Calculated properties

pristine NiSi(010) in the Pnma setting with b as the smallest lattice parameter, O atom (bonded to C, and to Si of the surface) of intact adsorbed EtCOOH, θ = 0.89 nm⁻² / RPBE ΔSCF on r2SCAN+rVV10 geometries (remark: its lab check passed, but had no case like this; the thin slab distorts; the surface is metastable, as it has a lower form; at best metastable, as a reacted form is lower; a bond of the surface opens) / O 1s core-level binding energy relative to EF (calibrated against one experimental peak) 531.34 eV
ZnO (wurtzite), Sc content 4.17% of cation sites, compensating cation vacancies 2.08% of cation sites, fully relaxed, single Zn₄₅Sc₂O₄₈ SQS / DFT-r2SCAN (remark: the same calculation in r2SCAN+rVV10 missed its lab check) / ordinary component of the high-frequency dielectric tensor, E ⊥ c 4.21 / εzz^∞ (z ∥ c) 4.27
SiY (space group Cmcm, No. 63), Si vacancy (VSi) / r2SCAN + dilute-defect thermodynamics (remark: this method missed its lab check on diffusion in compounds; uses lower magnetic states in which it wasn't relaxed) / Arrhenius formation energy at 300 °C at exact stoichiometry 2.08 eV / effective formation energy at 300 °C with 0.2 at.% excess Si 3.45 eV / effective formation energy at 300 °C with 0.2 at.% excess Y 0.00 eV
PH⁺ + OH⁻ channel in the electron-impact ion-pair dissociation of gas-phase PH(OH) / r2SCAN-D4//ωB97X-D3(BJ) (remark: not checked against measurements) / Eth (thermochemical, 0 K) 12.50 eV
Al₀.₇₅Sc₀.₂₅N (wurtzite), Hf content 18.8% of cation sites, compensating cation vacancies 6.25% of cation sites, fully relaxed, single Al₂₄Sc₁₂Hf₉N₄₈ SQS / r2SCAN+rVV10 / low-frequency dielectric constant for E ⊥ c, clamped cell 10.42 / static dielectric constant along c at fixed strain 30.51
Cu (space group Fm3̄m, No. 225), biaxial tension, εxx = εyy, σzz = 0, z ⊥ (111) / DFT-r2SCAN (remark: past the first instability in r2SCAN) / volume strain εV at 12% in-plane biaxial strain 13.8 % / volume strain εV at 14% in-plane biaxial strain 15.6 % / volume strain εV at 16% in-plane biaxial strain 17.2 % / volume strain εV at 18% in-plane biaxial strain 18.5 %
3.12 cat.% Sn-doped tetragonal HfO₂ (P42/nmc) with 3.12% uncompensated O vacancies per O site, fully relaxed, single Hf₃₁SnO₆₂ SQS / DFT-PBEsol (remark: the same calculation in r2SCAN+rVV10 missed its lab check; the tetragonal cell has distorted in this method) / energy relative to the polar o-phase (Pca2_1) 37.2 meV per formula unit
bare RuAl(110) surface, Ti atom (bonded to 4 Cl, and to Ru of the surface) of intact adsorbed TiCl4, θ = 1.00 nm⁻² / RPBE ΔSCF on r2SCAN+rVV10 geometries (remark: not checked against measurements; partly dissociated, with a bond stretched by over 18%; at best metastable, as a reacted form is lower; less sure for a transition metal in a compound) / Ti 2p3/2 chemical shift from titanium bonded to 4 Cl in the free TiCl₄ molecule, vacuum-referenced by adding the adsorbate-free surface's work function -5.35 eV
substitutional Y_Hf defect at the (010) 180° domain wall of Pca2_1 HfO₂, defect of charge -1 at (0, 0, 0) in paraelectric parent coordinates, one per 53 Å² of Pbca-like wall, tetragonal pattern inverted, polar layers unshifted / r2SCAN+rVV10 / d_min(Y) at the lowest-energy domain-wall site 2.16 Å / Bader partial charge of the yttrium atom at its most favorable site at the domain wall 2.25 e / shortest yttrium bond in the energetically preferred domain 2.15 Å / Y Bader charge in the more stable domain 2.24 e
solid Ti(C5H10NO2)4 (C5H10NO2 has SMILES CCN(CC)C(=O)[O-]), disordered molecular crystal modeled as ordered, space group P21/c, 4 formula units in the primitive cell / r2SCAN-D4//rev-vdW-DF2 (remark: the same calculation in rev-vdW-DF2 missed its lab check on differences between like compounds; a free molecule wasn't fully relaxed) / static-lattice sublimation energy 184.6 kJ/mol / estimated sublimation enthalpy ΔH_sub at 298 K (static ΔE_sub − 2RT) 179.7 kJ/mol / D4 London dispersion contribution to the sublimation energy (no vibrations) 106.4 kJ/mol
one Cr atom on free-standing graphene with a divacancy whose 4 rim atoms are replaced by O / r2SCAN+rVV10 (remark: this method missed its lab check) / E_sheet + E_free atom − E_sheet+atom at the most stable site 1.54 eV / ΔE at the most stable site vs. bulk Cr 2.21 eV / energy of the lowest-energy site referenced to the adatom on the pristine sheet -1.12 eV
bare Ru(0001), chlorotrimethylsilane adsorbed, 1.01 nm² cell / transition-state theory on r2SCAN+rVV10 / Arrhenius E_des for intact molecular desorption at 250 °C 0.78 eV / log10 of the prefactor of molecular desorption in s⁻¹ at 250 °C 15.9 / common logarithm of k_des in s⁻¹ for the molecularly adsorbed species leaving intact at 150 °C 6.5 / common logarithm of k_des in s⁻¹ for the molecularly adsorbed species leaving intact at 250 °C 8.4 / common logarithm of k_des in s⁻¹ for the molecularly adsorbed species leaving intact at 350 °C 9.5 / common logarithm of k_des in s⁻¹ for the molecularly adsorbed species leaving intact at 450 °C 10.4
transition state of the gas-phase ligand exchange Ni(CH2CHCH2)Cp + Al(CH3)3 → Ni(CH2CHCH2)(CH3) + Al(CH3)2Cp, reaction step 1 of 2 on the singlet potential energy surface / ωB97X-D3(BJ) / r_Ni–C (bond cleaved in the reaction) 2.09 Å / MBO of the Ni–C bond that breaks in the reaction 1.22 / r_Al–C (bond cleaved in the reaction) 2.00 Å / MBO of the Al–C bond that breaks in the reaction 0.93 / Ni–C separation for the bond created by the reaction 2.58 Å / Mayer bond order of the Ni–C bond formed in the reaction 0.16
Ir(111)-(2×2) with 0.25 ML of O in fcc sites, surface Ir atom (bonded to 9 Ir, and to C of the adsorbate; 1.0 Å below the adsorbate-free surface's top heavy atom) beside intact adsorbed Mo(CO)6, θ = 0.98 nm⁻² / r2SCAN+rVV10 (remark: partly dissociated, with a bond stretched by over 18%; at best metastable, as a reacted form is lower; a bond of the surface opens) / Ir-Ir bond length (min) 2.72 Å / maximum bond distance r_max(Ir–Ir) 2.89 Å / Ir–C(ads) bond length 1.80 Å
NbPtSi (space group Pnma, No. 62), geometry optimized at the r²SCAN level, axis convention b < a < c / LAK / Sharvin conductance per unit area through the (001) plane 0.408 ×10¹⁵ S/m² / Sharvin conductance per unit area through the (100) plane 0.320 ×10¹⁵ S/m² / Sharvin conductance per unit area through the (010) plane 0.420 ×10¹⁵ S/m² / Sharvin conductance per unit area through the (110) plane 0.389 ×10¹⁵ S/m² / Sharvin conductance per unit area through the (101) plane 0.362 ×10¹⁵ S/m² / Sharvin conductance per unit area through the (011) plane 0.398 ×10¹⁵ S/m²
amorphous In-Ga-Zn oxide (In:Ga:Zn = 2:1:1), O atom (bonded to 1 In and 3 Zn; 3.30 Å from the defect) at an O vacancy (charge +2; the missing O was bonded to 1 In, 1 Ga and 2 Zn; nearest metals Zn at 1.9 Å, Ga at 2.0 Å, In at 2.0 Å, Zn at 2.7 Å and Zn at 3.7 Å) / HSE06 on r2SCAN geometries (remark: such values missed their lab check; a learned potential made the glass; includes a lasting rearrangement of the glass) / C_Q (e²qQ/h) of ¹⁷O 1.76 MHz